First-principles data

Crystal; Symmetry; System; Functional; Result; experiment
CrRu2Co; P4/mmm; -; PBEsol+DMFT; "largest long-lived d-shell local moment in the paramagnetic state 0.606 μ_B; largest unscreened (instantaneous) d-shell local moment 2.190 μ_B"; -
Cu2Ti3; I4/mmm; -; PET-OMat-S (machine-learned potential); E_form -0.09 eV atom⁻¹; -
GeSiSn2; Pm; -; HSE12s; near-Fermi-level density of states (DOS, window half-width ≈ 0.4 eV) 0.044 states/eV per atom; -
AgCu3O8Sc4; R-3m; -; hybrid DFT (HSE06); volume 13.1 Å³ per atom; -
lithium aluminum selenide(010); Pna21; 8.3 Å film; DFT (r2SCAN); surface formation energy 0.51 J/m²; -
BiINdO4Sb; I4/mmm; -; DFT-PBEsol; magnetization M 0.37 μB/atom; -
NaLiPb2S3; Cm; -; DFT (LDA); electron band mass 0.34 m_e; -
Au3CuGa2; Pmmn; -; PET-MAD-S 1.6 (machine-learned potential); "Hill-averaged shear modulus GH 18.09 GPa; Young's modulus (Voigt–Reuss–Hill average) 51.12 GPa; Poisson's ratio (Voigt–Reuss–Hill average) 0.413; speed of sound (longitudinal, polycrystalline) 3.013 km/s; speed of sound (shear waves, polycrystal) 1.160 km/s; elastic Debye temperature θD 154.3 K"; -
As2CaCrNi; I-4m2; -; DFT-PBEsol; "near-Fermi-level density of states (DOS, window half-width ≈ 0.4 eV) 0.608 states/eV per atom; spin polarization around the Fermi energy 15.45 %; largest atomic spin magnetic moment 1.858 μ_B"; -
Nb2PdZr2(101); I4/mmm; 13.1 Å film; BEEF-vdW; near-Fermi-level density of states (DOS, window half-width ≈ 0.2 eV) 1.043 states/eV per atom; -
Ru6Ta5Zr; P2/m; -; PET-MAD-S 1.6 (machine-learned potential); volume 16.0 Å³ per atom; -
AsOF; P21; neutral As vacancy, 36-atom cell; HSE06+D3(BJ); "theoretical largest eigenvalue gap in the neighborhood of the Fermi level 2.924 eV; theoretical HOMO-LUMO gap 1.583 eV; M_tot per cell 1 μ_B; largest atomic spin magnetic moment 0.271 μ_B"; -
Ag3AuPt4W4; I4mm; -; DFT (r2SCAN); "D_calc 17.52 g/cm³; average distance from each atom to its closest neighbor 2.740 Å; unit cell dimension a 3.953 Å; c-axis length 24.70 Å; average nearest-neighbor distance around Ag (CN = 12) 2.882 Å; average nearest-neighbor distance around Au (CN = 12) 2.883 Å"; -
NiRh2Ti; P4/mmm; substitutional Pd impurity at the Ni site (Pd_Ni), 1 in 8; BEEF-vdW; near-Fermi-level density of states (DOS, window half-width ≈ 0.4 eV) 0.971 states/eV per atom; -
CGaMo2(11-20); R3m; 7.5 Å film; HSE12; theoretical band gap 0.00 eV; bulk CGaMo2 (MAX phase): band gap 0 eV (a metal, no gap)
Si3Sn2; I-4m2; -; hybrid DFT (HSE06); E_form 0.16 eV atom⁻¹; -